compound  symmetry  system  theory  remark  result
CoNiSi<sub>4</sub>  #123  at p = 1.5 GPa  r2SCAN meta-GGA  -  calculated bandgap energy 0.00 eV
K<sub>2</sub>TaNbO<sub>6</sub>  #123  -  DFT (PBE)  doubtful  wavenumber of the lowest-lying optical phonon at the Brillouin zone centre (negative if imaginary) -204.3 cm-1
InGaAl5As7  Cm  +2% [010] uniaxial strain  DFT (PBE)  -  calculated bandgap energy 1.02 eV
AgLi<sub>2</sub>CuS<sub>2</sub>  #187  at p = 12 GPa  DFT (PBEsol)  -  mean atomic volume 13.1 Å³/atom
Mn2Co2N  Cmmm  +4.5% shear strain between [010] and [100]  HSE06 hybrid DFT  -  calculated bandgap energy 0.00 eV
Mo<sub>4</sub>SSe<sub>7</sub>  #8  at p = 2 GPa  GFN1-xTB (tight binding)  -  calculated minimum direct energy gap 1.180 eV
tungsten trisulfide  #221  -1.2% (111) biaxial strain  optB88-vdW  -  average of the two in-plane principal stresses (tension taken as positive) -1.322 GPa
Hf<sub>2</sub>CN  #5  +1.5% (001) biaxial strain  DFT (PBE)  -  calculated bandgap energy 0.00 eV
In4AlN2Sb3  R3m  -  PET-MAD-S 1.6 (machine-learned potential)  -  mean atomic volume 25.2 Å³/atom
GaAlAsSb  #160  +1.6% (0001) biaxial strain  DFT (PBEsol)  -  mean atomic volume 26.6 Å³/atom
Tl3SbS3  R3m  +0.75% uniaxial strain along [11-20]  DFT (PBEsol)  doubtful  static dielectric constant 25.2
SnGe<sub>2</sub>Te<sub>3</sub>  #12  -  DFT (PBE)  -  calculated minimum direct energy gap 0.346 eV